Compound & Symmetry & System & Functional & Result \\
\hline
MgRuIrGa & F-43m & - & r2SCAN+SOC & electronic DOS in a window of about ±0.2 eV centered on the Fermi energy 0.788 states/eV per atom; average v$_{F}$ 5.139 10⁵ m/s \\
BaCuAs$_{2}$ & R-3m & - & r2SCAN+SOC & electronic DOS in a window of about ±0.2 eV centered on the Fermi energy 0.581 states/eV per atom \\
HfIrAu$_{2}$ & P4/mmm & - & rev-vdW-DF2 & electronic DOS in a window of about ±0.2 eV centered on the Fermi energy 0.721 states/eV per atom; average v$_{F}$ 3.291 10⁵ m/s \\
BaNbAuAs$_{2}$ & I-4m2 & on the lattice of BaNbNiAs2 & DFT-HSE06 & electronic DOS in a window of about ±0.2 eV centered on the Fermi energy 0.690 states/eV per atom \\